HSE06 ΔSCF on r2SCAN geometries predicts that an O–O defect pair (Oᵢ–Oᵢ) in low quartz (SiO₂) (charge -2, atom: O with 1 O at 1.48 Å and 1 Si at 1.76 Å, part of the defect) (remark: such values missed their lab check) has an O 1s XPS chemical shift relative to the defect-free host of -3.03 eV.

r2SCAN ΔSCF gives an O atom (bonded to 3 Hf at 2.01 to 2.29 Å; 4.2 Å into the amorphous HfO2 from the electrode's outer plane) in a stack of TiN(001)/a-HfO₂/TiN(001) MIM structure with 5.2 added oxygen atoms per nm² (remark: atoms' shifts narrowly missed their lab check; one small model of the interface; the stack has a lower, rebuilt form; the shift's zero is unsure by a few tenths of an eV) an O 1s CLS vs. mean BE in a-HfO₂ at 3–5.5 Å from the metal of 0.31 eV.

r2SCAN ΔSCF on r2SCAN+rVV10 geometries gives an O atom (in C5H6OZr; bonded to H and Zr, and to Zr of the surface) of the adsorbed product of the step (O)2Zr(C5H5)(NMe2)* + H2O → (O)2Zr(C5H5)(OH)* + HNMe2 (earlier: ZrCp(NMe2)3 binds at O-H and loses NMe2 as HNMe2, then the grafted group loses NMe2 as HNMe2 to another O-H) on hydroxylated m-ZrO₂(1̄11) at a bridging OH coverage of 4.5 nm⁻² (adsorbed at a surface density of 0.75 × 10¹⁴ per cm²) (remark: not checked against measurements; the product may have lower forms) an oxygen 1s core-electron binding energy shift (ΔCEBE) from O bonded to 2 H in gaseous H₂O of -4.08 eV, an O 1s binding-energy shift excluding final-state relaxation, relative to O coordinated to 2 H in gaseous H₂O of -0.62 eV and a core-hole screening part of the O 1s CLS relative to O coordinated to 2 H in an isolated H₂O molecule of -3.46 eV.

r2SCAN ΔSCF predicts that an O atom (of a hydroxyl; neighbours In at 2.24 Å (which has 6 O), In at 2.31 Å (5 O), In at 2.33 Å (6 O); H at 0.982 Å; 0.98 Å from the defect) at interstitial H (charge -1; as a hydroxyl; nearest metals In at 2.4 Å, In at 2.6 Å, In at 2.6 Å, Ga at 2.7 Å and In at 3.0 Å) in non-crystalline In–Ga–Zn oxide with [In]:[Ga]:[Zn] = 5:1:3 (remark: a learned potential made the glass; the structure isn't a minimum in HSE06; it may ionize in a larger cell; metals trap two of the electrons, and in HSE06 such forms are almost never as stable as charge +1; without the cell's charged background, about 0.2 eV higher per unit of positive charge) has an O 1s binding energy relative to the average for oxygen in the defect-free film of 1.06 eV.